First-principles data

formula, symmetry, method, result
RbPbPrBr6, "P-31c, trigonal", r²SCAN+rVV10 shifted to the HSE06 gap, index of refraction at 589 nm for light polarized perpendicular to the c-axis 1.93; refractive index for 589 nm light polarised parallel to the c-axis 1.88
C24H38N2O4, "P-1, triclinic", r²SCAN+rVV10 shifted to the HSE06 gap, refractive index at 589 nm for light polarized at 43° to b 1.54; index of refraction at 589 nm for light polarized 55° from the c-axis 1.76; refractive index n at 32° from [100] (λ = 589 nm) 1.90
Na2PdF4, "P2_1/c, monoclinic", r²SCAN shifted to the HSE06 gap, refractive index n at 29° from [100] (λ = 589 nm) 1.49; index of refraction at 589 nm for light polarized 33° from the c-axis 1.58; refractive index at 589 nm for light polarized along b 1.59
Al2SnO4, "Ama2, orthorhombic", r²SCAN shifted to the HSE06 gap, refractive index along the a axis at 589 nm 1.90; refractive index at 589 nm for light polarized along b 1.84; refractive index for 589 nm light polarised parallel to the c-axis 1.94
La(H2PO2)3·H2O, "P-1, triclinic", r²SCAN+rVV10 shifted to the HSE06 gap, refractive index at 589 nm for light polarized at 18° to b 1.63; refractive index n at 57° from [100] (λ = 589 nm) 1.66; refractive index n at 38° from [100] (λ = 589 nm) 1.66
K2Cd(CO3)2, "R-3m, rhombohedral", r²SCAN shifted to the HSE06 gap, index of refraction at 589 nm for light polarized perpendicular to the c-axis 1.69; refractive index for 589 nm light polarised parallel to the c-axis 1.53
AuAlTe2, P42/m, r²SCAN+rVV10 shifted to the HSE06 gap, index of refraction at 589 nm for light polarized perpendicular to the c-axis 2.86; refractive index for 589 nm light polarised parallel to the c-axis 2.81
Li3SbSe4, "I-42m, tetragonal", r²SCAN+rVV10 shifted to the HSE06 gap, index of refraction at 589 nm for light polarized perpendicular to the c-axis 2.52; refractive index for 589 nm light polarised parallel to the c-axis 2.61
Rb2Pd3ZrS6, "Fmmm, orthorhombic", r²SCAN shifted to the HSE06 gap, refractive index along the a axis at 589 nm 2.93; refractive index at 589 nm for light polarized along b 2.60; refractive index for 589 nm light polarised parallel to the c-axis 2.88
AgNiF6, P21/c, r²SCAN+U shifted to the HSE06 gap, index of refraction at 589 nm for light polarized 13° from the c-axis 3.53; refractive index at 589 nm for light polarized along b 3.65; refractive index n at 22° from [100] (λ = 589 nm) 3.94
NaTl(SO4)2, "C2/m, monoclinic", r²SCAN shifted to the HSE06 gap, refractive index n at 42° from [100] (λ = 589 nm) 1.71; refractive index at 589 nm for light polarized along b 1.73; index of refraction at 589 nm for light polarized 41° from the c-axis 1.77
FeB2O4, "P-1, triclinic", r²SCAN+U shifted to the HSE06 gap, refractive index at 589 nm for light polarized at 28° to b 1.82; refractive index n at 31° from [100] (λ = 589 nm) 1.82; index of refraction at 589 nm for light polarized 28° from the c-axis 1.83
TmAgTe2, "P-3m1, trigonal", r²SCAN+rVV10 shifted to the HSE06 gap, index of refraction at 589 nm for light polarized perpendicular to the c-axis 4.48; refractive index for 589 nm light polarised parallel to the c-axis 3.98
Mg2GeSe4, "I-42m, tetragonal", r²SCAN+rVV10 shifted to the HSE06 gap, index of refraction at 589 nm for light polarized perpendicular to the c-axis 2.43; refractive index for 589 nm light polarised parallel to the c-axis 2.37
C13H13NO3, "P2_1, monoclinic", r²SCAN+rVV10 shifted to the HSE06 gap, index of refraction at 589 nm for light polarized 39° from the c-axis 1.60; refractive index n at 37° from [100] (λ = 589 nm) 1.82; refractive index at 589 nm for light polarized along b 1.86
Ta3SeBr4Cl3, "P3m1, trigonal", r²SCAN+rVV10 shifted to the HSE06 gap, index of refraction at 589 nm for light polarized perpendicular to the c-axis 2.23; refractive index for 589 nm light polarised parallel to the c-axis 2.46